Simulation summary

[PET-OMAD-S (machine-learned potential)] rhombohedral ordered In₀.₂₅Ga₀.₇₅P in No. 160: volume = 21 Å³/atom